Relaxed structures from a DFT study of a free-standing 0.59 nm diameter [100] nanowire of Ni (Fm-3m); 9 atoms per repeat

They can include metastable forms, forms that only their symmetry keeps from distorting, and reference structures, such as a clean host or a free molecule. Many lattices were held, and may come from another functional.

A wire (9 Ni atoms, net moment 6.8 μB), relaxed in PBEsol:
9
Lattice="3.4617 0 0 0 15.9 0 0 -7.95 13.7698" pbc="T F F"
Ni 0 3.975 4.577
Ni 1.731 2.775 5.685
Ni 1.731 5.175 5.685
Ni 0 1.667 6.885
Ni 0 3.975 6.885
Ni 0 6.283 6.885
Ni 1.731 2.775 8.085
Ni 1.731 5.175 8.084
Ni 0 3.975 9.193
